DFT results

AM05 gives monoclinic Mo2Ir3Co3 (Pm, monoclinic) a computed VBM–CBM gap of 0.0 eV. PBEsol predicts that orthorhombic TaCoIr (Pmma, orthorhombic) has a computed VBM–CBM gap of 0.0 eV.